DFT results

| Crystal | System | Functional | Remark | Nearest-neighbour distance of the H atom (H–Ti) [Å] | Bader charge of the H atom [e] |
|---|---|---|---|---|---|
| H interstitial in a stack of amorphous Ta2O5 between two TiN(001) electrodes with 5.2 more O per nm² | depth in electrode 3.3 Å (from interface 1), sheet density 8.6×10¹³ cm⁻² | r²SCAN | one site in one model | 1.780 | -0.39 |